Ta4Pt4AlIn3 (P-43m) was studied in PET-OMat-S (machine-learned potential), where its formation energy from the elements equals -0.5 eV per atom.

PdGeS (Pca21) was studied in LDA (remark: doubtful: it includes the strain energy of another functional's geometry), where its formation energy from the elements equals -0.6 eV per atom.

Within rev-vdW-DF2, AgGaP2S6 (C2) is found to have a formation energy from the elements of -0.4 eV per atom.

Within HSE06, KNa2H3Cl6 (C2/m) is found to have a formation energy from the elements of -1.3 eV per atom.